Simulation summary

Compound  Symmetry  Theory  Cell volume per atom [Å³ per atom]
Mg3Cd2HgTe6  #8  GGA-PBEsol  33.9